When SnGeS2(010) surface (space group Cm, monoclinic) (slab thickness = 5.9 Å) is calculated with revPBE (remark: doubtful: it includes the strain energy of another functional's geometry), the surface energy is 0.2 J/m².

When AgTiGe(10-10) surface (space group P-62m, hexagonal) (slab thickness = 11.7 Å) is calculated with PBE, the work function is 3.9 eV.

When BaSrRu2O6 (space group Imm2) is calculated with revPBE, the density of states within about 0.4 eV of the Fermi level is 0.483 states/eV per atom, the spin polarisation near the Fermi level is -25.33 % and the largest spin moment on one atom is 1.300 μB.

We ran HSE06@PBE on GaAlSb2(010) surface (space group Pmc21, orthorhombic) (slab thickness = 15.0 Å) and found that its electron affinity is 3.7 eV.

We ran WC on the (11-20) surface of NaBiS2 (space group R-3m) (6.0 Å film) (remark: doubtful: it includes the strain energy of another functional's geometry) and found that its surface energy is 0.7 J/m².

When Ag on a lattice site in Sc (space group Fm-3m, cubic) (on 1 of 27 sublattice sites) is calculated with LDA (VWN) (remark: doubtful: the k-mesh, or the interpolation on it, may be too coarse), the density of states within about 0.4 eV of the Fermi level is 1.770 states/eV per atom.

When PdNi3Si4 (space group Pm, monoclinic) is calculated with r2SCAN, the density of states within about 0.4 eV of the Fermi level is 0.273 states/eV per atom.

We ran SevenNet-l3i5 (machine-learned potential) on Zr2Ti3N5 (space group C2/m, monoclinic) and found that its formation energy is -1.7 eV per atom.